Calculated properties

Cd2Hg4Se3S3 [P1]
functional: HSE06 hybrid DFT
computed bandgap energy: 0.72 eV

Mg8SeSTe6 [Pm, monoclinic], ε_[010] = +1%, uniaxial
functional: HSE06 hybrid DFT
cell parameter a: 7.215 Å
b lattice parameter: 9.016 Å
unit-cell parameter c: 7.689 Å
ρ: 3.556 g/cm3
avg. NN distance r_NN: 2.630 Å
shortest Se–X distance (X in the first shell): 2.585 Å

CsYSe2 [P-3m1, trigonal]
functional: SCAN
harmonic mean of the directional hole effective masses: 0.497 m_e

ScSb2Se2S2Br [C2/m, monoclinic], ε_[010] = -2%, uniaxial
functional: r2SCAN+D3(BJ)
strain-induced change in total energy: 2.777 meV per atom
axial stress under uniaxial loading (tensile positive): -1.784 GPa